Calculated properties

At the LAK level, the titanium nickel silicide TiNiSi₄ (space group Amm2) (under 7.5 GPa pressure) shows a computed energy gap of 0.0 eV.

According to PET-OMat-S (machine-learned potential), Ga₂NAs (space group Pmn2₁) has a volume of 17 Å3/atom.

According to DFT-PBEsol, Zn₂SSe (space group P3m1) ((0001)-plane biaxial strain: +2.4%) has a computed energy gap of 1.4 eV.

According to DFT-r2SCAN, the scandium aluminum nitride ScAlN₂ (space group P4/mmm) ((110)-plane biaxial strain: +0.8%) has a volume of 10 Å3/atom.